Crystal & Space group & Case & Functional & Electronic density of states near the Fermi level (within about 0.4 eV) [states/eV per atom] & Degree of spin polarisation around EF [%] & Total spin moment ms of the cell [μB] & Maximum atom-resolved spin moment [μB] \\
\hline
YMn₂Ga₂C & P4/mmm & Yᵢ⁰ center, supercell of 24 atoms & r2SCAN+rVV10 & 0.425 & 15.19 & 20.38 & 2.719 \\